DFT results

r²SCAN molecular dynamics predicts that the recoil ejection of Cu from the surface of (111) surface of copper, initially bare, with 1.5 fluorine atoms added per square nanometer (kick along the outward normal to the Cu atom, which has 9 Cu-Cu and 1 Cu-F bonds to the surface and lies 1.40 Å below the highest atom, 0.66 nm² cell at 0 K, one trajectory after a recoil of 5.706 eV) (remark: may be off, as the trajectory didn't conserve energy well) has a copper height increase Δh at 121.97 fs of 3.52 Å and a copper height increase Δh at 154.66 fs of 4.04 Å.